First-principles data

Formula & Case & Method & Remark & Result \\
\hline
interstitial H in amorphous In-Mg oxide (In:Mg = 5:1) & charge +1, as a hydroxyl whose O is bonded to Mg at 2.10 Å, Mg at 2.11 Å, In at 2.21 Å, with the next O 1.84 Å from H & DFT (r2SCAN) & a learned potential made the glass; this method's wavenumbers just missed their lab check & harmonic O-H stretch wavenumber 3498 cm-1; O-H bond length 0.975 Å; Bader charge of H 0.59 e \\
interstitial H in amorphous In-Sn-Zn oxide (In:Sn:Zn = 3:1:2) & charge -1, as a hydroxyl whose O is bonded to In at 2.17 Å, In at 2.22 Å, with the next O 1.53 Å from H & DFT (r2SCAN) & a learned potential made the glass; this method's wavenumbers just missed their lab check & harmonic O-H stretch wavenumber 2799 cm-1 \\
hydrogen interstitial defect in amorphous In-W-Zn oxide of metal composition In:W:Zn = 3:1:2 & charge -1, hydroxyl O bonded to Zn at 1.96 Å and In at 2.20 and 2.52 Å, next O at 1.58 Å from H & DFT (r2SCAN) & a learned potential made the glass; this method's wavenumbers just missed their lab check & harmonic O-H stretch wavenumber 2710 cm-1; O-H bond length 1.015 Å; Bader charge of H 0.61 e \\
H interstitial in amorphous In-Ge-O (In:Ge = 5:1) & charge +1, H bonded to an O whose In neighbours lie at 2.20, 2.29, 2.40 Å, next O at 1.82 Å from the H & DFT (r2SCAN) & a learned potential made the glass; this method's wavenumbers just missed their lab check & harmonic O-H stretch wavenumber 3368 cm-1; O-H bond length 0.984 Å; Bader charge of H 0.60 e \\
interstitial H in amorphous In-Sn oxide (In:Sn = 5:1) & charge +1, as a hydroxyl whose O is bonded to In at 2.10 Å, In at 2.33 Å, with the next O 2.17 Å from H & DFT (r2SCAN) & a learned potential made the glass; this method's wavenumbers just missed their lab check & harmonic O-H stretch wavenumber 3647 cm-1; O-H bond length 0.971 Å; Bader charge of H 0.58 e \\
H interstitial in amorphous In-Hf-O (In:Hf = 5:1) & charge +1, as a hydroxyl whose O is bonded to In at 2.19 Å, In at 2.21 Å, In at 2.40 Å, In at 2.64 Å, with the next O 1.61 Å from H & DFT (r2SCAN) & a learned potential made the glass; this method's wavenumbers just missed their lab check & harmonic O-H stretch wavenumber 2969 cm-1; O-H bond length 1.003 Å; Bader charge of H 0.61 e \\
hydrogen interstitial defect in amorphous In-Hf-Zn oxide of metal composition In:Hf:Zn = 3:1:2 & H in a hydroxyl, charge state q = +1, hydroxyl O attached to Zn at 2.03 Å and to In at 2.13 Å, next O 1.67 Å from this H & DFT (r2SCAN) & a learned potential made the glass; this method's wavenumbers just missed their lab check & harmonic O-H stretch wavenumber 3176 cm-1; O-H bond length 0.990 Å; Bader charge of H 0.60 e \\
H interstitial in amorphous SnO$_{2}$ & q = -1, H attached to an O that binds Sn at 2.05 Å and 2.25 Å, with the second-nearest O 1.57 Å from H & DFT (r2SCAN) & a learned potential made the glass; this method's wavenumbers just missed their lab check & harmonic O-H stretch wavenumber 2815 cm-1; O-H bond length 1.010 Å; Bader charge of H 0.64 e \\
hydrogen interstitial defect in amorphous In-Al-Zn oxide of metal composition In:Al:Zn = 3:1:2 & q = -1, O–H configuration, O bonds to Zn/In/Zn of 2.11/2.25/2.27 Å, second-shortest H–O distance 2.39 Å & DFT (r2SCAN) & a learned potential made the glass; this method's wavenumbers just missed their lab check & harmonic O-H stretch wavenumber 3724 cm-1; O-H bond length 0.967 Å; Bader charge of H 0.57 e \\
H interstitial in amorphous In-Si-O (In:Si = 14:1) & charge -1, H bonded to an O whose In neighbours lie at 2.23, 2.23, 2.36 Å, next O at 2.14 Å from the H & DFT (r2SCAN) & a learned potential made the glass; this method's wavenumbers just missed their lab check & harmonic O-H stretch wavenumber 3621 cm-1; O-H bond length 0.970 Å; Bader charge of H 0.58 e \\
H interstitial in amorphous Sn-Zn-O (Sn:Zn = 2:1) & q = -1, H attached to an O that binds Sn at 2.05 Å and 2.13 Å, with the second-nearest O 1.64 Å from H & DFT (r2SCAN) & a learned potential made the glass; this method's wavenumbers just missed their lab check & harmonic O-H stretch wavenumber 2999 cm-1; O-H bond length 1.000 Å; Bader charge of H 0.66 e \\